Simulation summary

With LDA, we obtain for the (010) surface of SiO2 in Cc (4.3 Å film) a surface energy of 0.67 J/m2. Measurements on SiO2 (amorphous) find a mean surface energy of 0.27 J/m² (surface enthalpy).
Calculations on the (110) face of chalcopyrite zinc tin antimonide (t_film = 8.9 Å) with r²SCAN yield an electron affinity of 4.48 eV.
Calculations on a neutral Cd antisite on the Zn site (CdZn) in ordered Cd0.75Zn0.25Te in No. 215 (32-atom host supercell, chemical potentials taken from the elemental phases) with r²SCAN yield a formation energy of -0.03 eV.
With GGA-PBEsol, we obtain for Ta on the Ti site (TaTi) in Ti4AlSi3 in No. 139 (25% Ta-doped) a density of states within about 0.4 eV of the Fermi level of 0.570 states/eV per atom.